1. Al0.25Ti0.75B2 [P6/mmm], random alloy: r²SCAN formation energy per atom -0.8 eV per atom
2. orthorhombic ZnCoPdO<sub>4</sub> [Imma, #74]: r²SCAN formation energy per atom -1.1 eV per atom
3. Ti<sub>0.75</sub>V<sub>2.25</sub>B<sub>4</sub> [Immm, #71], random solid solution: r²SCAN formation energy per atom -0.9 eV per atom
4. Mg2MnBr6 [P-31m]: r²SCAN+U+rVV10 formation energy per atom -1.6 eV per atom